Simulation summary

[rev-vdW-DF2] the reaction HCl* → Cl* + H* on Si-terminated NiSi2(111) precovered with 5.2 Cl per nm², 1.15 nm² cell (remark: this method missed its lab check on clean surfaces' barriers; any barrier to entering the layer is left out): transition-state energy referenced to the vapor-phase reactant = 0.06 eV
[RPBE//rev-vdW-DF2] reaction Ru(CH2CHCHCH2)(PhEt)* → Ru(PhEt)* + CH2CHCHCH2* on Ru(10-15) precovered with 1.2 PhEt per nm², 1.69 nm² cell, PhEt: ethylbenzene (remark: the barrier may be too high, as the path starts above the reactants' lowest state; the saddle has no imaginary mode on a rigid slab): transition-state energy referenced to the vapor-phase reactant = -1.21 eV
[optB88-vdW//rev-vdW-DF2] Al(CH3)3* → Al(CH3)2* + CH3* on Mo(110) precovered with 5.3 Cl atoms/nm², slab area 1.12 × 10⁻¹⁴ cm² per cell (remark: the same calculation in rev-vdW-DF2 missed its lab check on clean surfaces' barriers; the layer rearranges into a higher form than its reference, and a lower one may exist): transition-state energy referenced to the vapor-phase reactant = -0.97 eV
[optB88-vdW//rev-vdW-DF2] reaction SiCl4* → SiCl3* + Cl* on Ni-terminated δ-Ni2Si(100) (axes b < a < c) precovered with 5.7 CO per nm², slab area 1.05 × 10⁻¹⁴ cm² per cell (remark: the same calculation in rev-vdW-DF2 missed its lab check on clean surfaces' barriers; the layer rearranges into a higher form than its reference, and a lower one may exist; any barrier to entering the layer is left out): transition-state energy referenced to the vapor-phase reactant = -0.01 eV
[RPBE//rev-vdW-DF2] bond scission step Al(CH3)2Cl* → Al(CH3)2* + Cl* on the Al/Rh-terminated (110) facet of RhAl at an initial coverage of 11.9 F* per nm², slab area 1.01 × 10⁻¹⁴ cm² per cell (remark: the layer has a lower arrangement that the search missed; the surface itself rearranges; may include a further rebuilding of the surface; any barrier to entering the layer is left out; the top lies below the separated reactants or products): transition-state energy referenced to the vapor-phase reactant = -0.28 eV
[RPBE//rev-vdW-DF2] fragmentation of surface-bound Al(CH3)2Cl into surface-bound Al(CH3)Cl and CH3 on NiAl(110) with Al/Ni termination and a pre-existing Ni adlayer of 22.4 atoms nm⁻², slab area 0.94 × 10⁻¹⁴ cm² per cell (remark: the surface itself rearranges): transition-state energy referenced to the vapor-phase reactant = -1.21 eV, transition-state energy relative to that on the clean surface, both referenced to the gas phase = -1.27 eV
[optB88-vdW//rev-vdW-DF2] TiCl4(ads) → TiCl3(ads) + Cl(ads) on Al3Ti(110) (Al termination, Ti precoverage 17.9 nm⁻²), slab area 1.4 × 10⁻¹⁴ cm² per cell (remark: the same calculation in rev-vdW-DF2 missed its lab check on clean surfaces' barriers; the surface itself rearranges): transition-state energy referenced to the vapor-phase reactant = -6.65 eV, transition-state energy relative to that on the clean surface, both referenced to the gas phase = -4.82 eV
[r²SCAN+rVV10//rev-vdW-DF2] dissociative step O2* → 2 O* on the Ir(111) slab precovered to 2.5 Me-amd nm⁻², 1.61 nm² cell, Me-amd: N,N'-dimethylacetamidinate (remark: the same calculation in rev-vdW-DF2 missed its lab check on clean surfaces' barriers; any barrier to entering the layer is left out): transition-state energy referenced to the vapor-phase reactant = -1.74 eV
[RPBE//rev-vdW-DF2] reaction Pt(CH3)2(CO)2* → Pt(CH3)(CO)2* + CH3* on Si-terminated PtSi(011) (axes b < a < c) precovered with 3.8 CH3 per nm², slab area 1.58 × 10⁻¹⁴ cm² per cell: transition-state energy referenced to the vapor-phase reactant = 0.66 eV, transition-state energy relative to that on the clean surface, both referenced to the gas phase = 0.41 eV
[r²SCAN+rVV10//rev-vdW-DF2] the reaction H2* → 2 H* on Si-terminated Mo3Si(110) precovered with 17.7 H per nm², 1.35 nm² cell (remark: the same calculation in rev-vdW-DF2 missed its lab check on clean surfaces' barriers; the layer rearranges into a higher form than its reference, and a lower one may exist; the search may have missed a lower arrangement of the layer): transition-state energy referenced to the vapor-phase reactant = 0.16 eV, transition-state energy relative to that on the clean surface, both referenced to the gas phase = 0.35 eV
[rev-vdW-DF2] the reaction AlCl3* → AlCl2* + Cl* on Al-terminated γ-TiAl(110) precovered with 8.8 Cl per nm², 1.37 nm² cell (remark: this method missed its lab check on clean surfaces' barriers; the layer has a lower arrangement that the search missed; the surface itself rearranges; the layer rearranges into a higher form than its reference, and a lower one may exist; the search may have missed a lower arrangement of the layer; may include a further rebuilding of the surface; the layer is metastable; only an estimate, as no saddle converged): transition-state energy referenced to the vapor-phase reactant = 0.36 eV, transition-state energy relative to that on the clean surface, both referenced to the gas phase = 2.14 eV
[rev-vdW-DF2] decomposition of SiH2Cl2* to SiH2Cl* + Cl* over Ni/Si-terminated NiSi(111) in the presence of coadsorbed CO (8.6 nm⁻²), slab area 1.16 × 10⁻¹⁴ cm² per cell (remark: this method missed its lab check on clean surfaces' barriers; the barrier may be too high, as the path starts above the reactants' lowest state; the layer rearranges into a higher form than its reference, and a lower one may exist): transition-state energy referenced to the vapor-phase reactant = 2.58 eV
[r²SCAN+rVV10//rev-vdW-DF2] MoF5(ads) → MoF4(ads) + F(ads) on Si-terminated tetragonal MoSi2(112), CH3-precovered at 6.5 nm⁻², slab area 1.24 × 10⁻¹⁴ cm² per cell (remark: the same calculation in rev-vdW-DF2 missed its lab check on clean surfaces' barriers; the layer has a lower arrangement that the search missed; the saddle has no imaginary mode on a rigid slab; the surface itself rearranges; the layer rearranges into a higher form than its reference, and a lower one may exist; may include a further rebuilding of the surface): transition-state energy referenced to the vapor-phase reactant = -0.80 eV, transition-state energy relative to that on the clean surface, both referenced to the gas phase = 2.34 eV
[optB88-vdW//rev-vdW-DF2] dissociation of adsorbed SiH3Cl into adsorbed SiH3 and adsorbed Cl on the Si-terminated (011) surface of IrSi (b < a < c setting) precovered with 19.1 Ir per nm², slab area 1.57 × 10⁻¹⁴ cm² per cell (remark: the same calculation in rev-vdW-DF2 missed its lab check on clean surfaces' barriers; the path may rise further; only an estimate, as no saddle converged; a reactant or product has no intact minimum; further bonds break past the saddle): transition-state energy referenced to the vapor-phase reactant = -0.45 eV
[r²SCAN+rVV10//rev-vdW-DF2] Rh(CH2CHCH2)3* → Rh(CH2CHCH2)2(CH2CHCH)* + H* on Rh(211) precovered with 7.3 CO/nm², slab area 1.78 × 10⁻¹⁴ cm² per cell (remark: the same calculation in rev-vdW-DF2 missed its lab check on clean surfaces' barriers; the barrier may be too high, as the path starts above the reactants' lowest state; any barrier to entering the layer is left out; the slab's lower magnetic state isn't used): transition-state energy referenced to the vapor-phase reactant = -2.43 eV
[optB88-vdW//rev-vdW-DF2] reaction Co(iPr-amd)2* → Co(CH3CH(CH3)NC(CH2)NCH(CH3)CH3)(iPr-amd)* + H* on Si-terminated CoSi2(111) precovered with 4.0 I per nm², 1.49 nm² cell, iPr-amd: N,N'-diisopropylacetamidinate (remark: the same calculation in rev-vdW-DF2 missed its lab check on clean surfaces' barriers; any barrier to entering the layer is left out): transition-state energy referenced to the vapor-phase reactant = -0.27 eV
[rev-vdW-DF2] elementary step Al(CH3)3* → Al(CH3)2* + CH3* over the Al termination of Al3Ta(110) in the presence of preadsorbed bromine (7.2 atoms/nm²), slab area 1.4 × 10⁻¹⁴ cm² per cell (remark: this method missed its lab check on clean surfaces' barriers; the layer has a lower arrangement that the search missed; the surface itself rearranges; counts from the reactant's rearranged layer; may include a further rebuilding of the surface; any barrier to entering the layer is left out): transition-state energy referenced to the vapor-phase reactant = -0.07 eV
[RPBE//rev-vdW-DF2] Al(C2H5)2(acac)* → Al(C2H5)2* + acac* on RuAl(110) (Al/Ru termination), acac: acetylacetonate: transition-state energy referenced to the vapor-phase reactant = 0.77 eV
[rev-vdW-DF2] reaction Co(tmeda)Cl2* → Co(CH3N(CH2)CH2CH2N(CH3)CH3)Cl2* + H* on Co/Si-terminated CoSi(100) precovered with 2.6 N(CH3)2 per nm², 1.56 nm² cell, tmeda: tetramethylethylenediamine (remark: this method missed its lab check on clean surfaces' barriers; the barrier may be far too high, as the path may not begin at the reactant's lowest pose; any barrier to entering the layer is left out): transition-state energy referenced to the vapor-phase reactant = -0.65 eV
[r²SCAN+rVV10//rev-vdW-DF2] the reaction ScCp3* → Sc(cyclo[CCHCHCHCH])Cp2* + H* on Al/Sc-terminated Al3Sc(111) precovered with 3.4 C2H5 per nm², 2.03 nm² cell (remark: the same calculation in rev-vdW-DF2 missed its lab check on clean surfaces' barriers; the surface itself rearranges; the layer rearranges into a higher form than its reference, and a lower one may exist; any barrier to entering the layer is left out): transition-state energy referenced to the vapor-phase reactant = 0.14 eV
[optB88-vdW//rev-vdW-DF2] reaction TiCpCl3* → TiCpCl2* + Cl* on Si-terminated C54-TiSi2(111) precovered with 5.1 I per nm², slab area 1.36 × 10⁻¹⁴ cm² per cell (remark: the same calculation in rev-vdW-DF2 missed its lab check on clean surfaces' barriers; any barrier to entering the layer is left out): transition-state energy referenced to the vapor-phase reactant = -0.19 eV
[RPBE//rev-vdW-DF2] dissociation SiHCl3* → SiCl3* + H* on the mixed Ru/Si-terminated RuSi(110) surface (CsCl structure) precovered with 16.5 Ru atoms per nm², slab area 0.97 × 10⁻¹⁴ cm² per cell (remark: the program warned about an electronic state; the saddle is mainly another motion than the bond's breaking; the top lies below the separated reactants or products): transition-state energy referenced to the vapor-phase reactant = 0.31 eV
[optB88-vdW//rev-vdW-DF2] WO2Cl2(ads) → WOCl2(ads) + O(ads) on Si-terminated tetragonal WSi2(112), CH3-precovered at 4.8 nm⁻², slab area 1.24 × 10⁻¹⁴ cm² per cell (remark: the same calculation in rev-vdW-DF2 missed its lab check on clean surfaces' barriers; the saddle has no imaginary mode on a rigid slab; the surface itself rearranges; the layer rearranges into a higher form than its reference, and a lower one may exist): transition-state energy referenced to the vapor-phase reactant = -1.15 eV, transition-state energy relative to that on the clean surface, both referenced to the gas phase = 0.80 eV
[RPBE//rev-vdW-DF2] reaction Ni(iPr-dad)2* → Ni(iPr-dad)* + iPr-dad* on Ni(111), iPr-dad: 1,4-diisopropyl-1,4-diazabutadiene (remark: the barrier may be far too high, as the path may not begin at the reactant's lowest pose; DFT didn't follow the whole path): transition-state energy referenced to the vapor-phase reactant = 2.36 eV
[RPBE//rev-vdW-DF2] reaction HF* → F* + H* on Si-terminated MnP-type RhSi(011) (axes b < a < c) precovered with 17.7 F per nm², slab area 1.58 × 10⁻¹⁴ cm² per cell (remark: the layer has a lower arrangement that the search missed; the surface itself rearranges; the layer rearranges into a lower form than its reference; may include a further rebuilding of the surface; only an estimate, as no saddle converged; a reactant or product has no intact minimum): transition-state energy referenced to the vapor-phase reactant = 1.55 eV
[r²SCAN+rVV10//rev-vdW-DF2] the reaction SiH2Cl2* → SiH2Cl* + Cl* on Si-terminated TaSi2(10-12) precovered with 7.9 CH3O per nm², 1.53 nm² cell (remark: the same calculation in rev-vdW-DF2 missed its lab check on clean surfaces' barriers; the layer has a lower arrangement that the search missed; the saddle has no imaginary mode on a rigid slab; the surface itself rearranges; counts from the reactant's rearranged layer; the top may be too high, as its layer is in a higher form than the reactant's; the search may have missed a lower arrangement of the layer; may include a further rebuilding of the surface; a lower path, on which other bonds change too, may exist; the barrier may be too low, as DFT didn't follow the whole path): transition-state energy referenced to the vapor-phase reactant = 0.57 eV
[RPBE//rev-vdW-DF2] the reaction SiCl4* → SiCl3* + Cl* on Si-terminated NbSi2(10-12) precovered with 3.3 N(CH3)2 per nm², 1.53 nm² cell (remark: the search may have missed a lower arrangement of the layer): transition-state energy referenced to the vapor-phase reactant = 2.08 eV, transition-state energy relative to that on the clean surface, both referenced to the gas phase = 1.09 eV
[RPBE//rev-vdW-DF2] formation of AlCl2* and Cl* from AlCl3* on the Al/Ir-terminated IrAl(110) slab with Al preadsorbed at an areal density of 3.9 nm⁻², slab area 1.02 × 10⁻¹⁴ cm² per cell: transition-state energy referenced to the vapor-phase reactant = -0.89 eV